Computed values

We ran optB88-vdW//rev-vdW-DF2 on NH₃(ads) → NH₂(ads) + H(ads) on Ru(101̄5) at a NH precoverage of 8.9 nm⁻² (slab area 1.35 × 10⁻¹⁴ cm² per cell) (remark: the same calculation in rev-vdW-DF2 missed its lab check on clean surfaces' barriers) and found that its intrinsic activation energy of the surface step, from the adsorbed reactant is 1.34 eV, its reverse activation barrier from the separately adsorbed products is 1.59 eV, its transition-state energy referenced to the vapor-phase reactant is 0.49 eV and its change in apparent activation energy relative to the clean surface, both measured from the gas phase is 0.93 eV.